According to one-shot HSE06 on r2SCAN+rVV10 orbitals and geometries, an unsupported 6-cation-layer (001) slab cleaved from ferroelectric o-HfO₂ (Pca21) (polar axis along c, under +3% biaxial strain, clean surfaces labeled by the as-cut polarization) (remark: not checked against measurements; the film left that phase as it relaxed, and what it became depends on the search; the k-mesh can miss a band edge) has an IP of the P+ surface of 8.34 eV, an ionization potential (IP) of the negative polar face of 8.35 eV, an EA (positive polar face) of 3.01 eV, an EA (negative polar face) of 3.01 eV and a computed band gap E_g (counting any surface states) of 5.34 eV.

According to r2SCAN-D4//ωB97X-D3(BJ), the gas-phase dissociative electron attachment e⁻ + Co(allyl)(CO)2 → Co(CO)2 + allyl⁻ (remark: not checked against measurements) has a 0 K thermochemical threshold energy of 2.45 eV.

At the RPBE-D3//r2SCAN+rVV10 level, HCl adsorbed on bare amorphous InGaZnO4 (coverage 0.86 per nm², reacted: split into Cl (on Zn) and H (on O), 1 Cl-H bond opened) (remark: not checked against measurements; one small patch, and a learned potential made the glass; other products may be lower) shows a reactive adsorption energy from the gas (negative if exothermic) of -2.18 eV.

According to transition-state theory on rev-vdW-DF2//r2SCAN+rVV10, the reaction [C5H14NSi]* + Hf(OiPr)4 → OiPr* + [C5H14NSi]Hf(OiPr)3* (Hf(OiPr)4 = tetraisopropoxohafnium) at a full inhibitor layer of (dimethylamino)trimethylsilane (bound by SiMe3(NMe2) → SiC5H14N* + ½ H2; 2.0 per nm²) on bare W(110) slab (1.48 nm² supercell, gas pressure 10 Pa) (remark: not checked against measurements; the product can fall back, so it assumes a further step that takes 1 s; with estimated vibrations) has a lg(r_net / s⁻¹) per site, competing pathways excluded, T = 150 °C of -26.6, a lg(r_net / s⁻¹) per site, competing pathways excluded, T = 250 °C of -22.9 and a lg(r_net / s⁻¹) per site, competing pathways excluded, T = 350 °C of -21.9.

According to transition-state theory on HSE06-D3(BJ)//r2SCAN+rVV10, the reaction [C6H4N3]* + MoCl5 → Cl* + [C6H4N3]MoCl4 at a full inhibitor layer of benzotriazole (bound by benzotriazole + OH* → C6H4N3* + H2O; 3.6 per nm²), less one molecule per cell, on a-Al₂O₃ with an OH site density of 7.2 sites/nm² (1.11 nm² supercell, gas pressure 10 Pa) (remark: not checked against measurements; from a constrained structure, not a true saddle; one patch of a glass that a learned potential made; the slab has a lower form; the true top may be higher; with estimated vibrations) has a lg(r_net / s⁻¹) per site, competing pathways excluded, T = 250 °C of -2.1, a lg(r_net / s⁻¹) per site, competing pathways excluded, T = 400 °C of -1.9 and a lg(r_net / s⁻¹) per site, competing pathways excluded, T = 550 °C of -1.9.

According to LAK on r2SCAN geometries, a Zn atom (neighbours O at 1.84, 1.85 and 1.94 Å; nearest metal Zn at 2.74 Å; 2.49 Å from the defect) at an O vacancy (charge +1; the missing O was bonded to 1 Ga and 2 Zn; nearest metals Zn at 1.7 Å, Ga at 1.9 Å, Zn at 2.5 Å, Zn at 3.4 Å and Zn at 3.4 Å) in a-Ga-Zn-O (cation ratio Ga:Zn = 1:2) (remark: not checked against measurements; a learned potential made the glass; the isotropic part lacks core polarization; this form is never the stable one in HSE06) has a Fermi contact term a_iso for ⁶⁷Zn of -6.7 MHz, a ⁶⁷Zn hyperfine tensor eigenvalue closest to zero of -5.2 MHz, a ⁶⁷Zn hyperfine coupling A_yy (intermediate-magnitude principal value) of -7.1 MHz and a principal ⁶⁷Zn hyperfine coupling constant of largest magnitude of -7.8 MHz.

At the ωB97X-D3(BJ) level, gaseous Y(MeCp)2 (name: bis(methylcyclopentadienyl)yttrium) shows a shortest centre–ligand Y–C bond distance of 2.607 Å, a longest Y–C distance from the central atom to a ligand of 2.626 Å and a MeCp-Y-MeCp angle of 138 degrees.

At the r2SCAN on HSE06 geometries level, interstitial Si in Si (charge +1, spin 1/2, about C3v symmetry, nucleus: Si with 5 Si at 2.35 to 2.47 Å, 2.41 Å from the atom with the most spin, mean of 3 alike) (remark: this charge is never the stable one) shows a net unpaired spin inside the atomic Voronoi polyhedron of 0.043 electrons.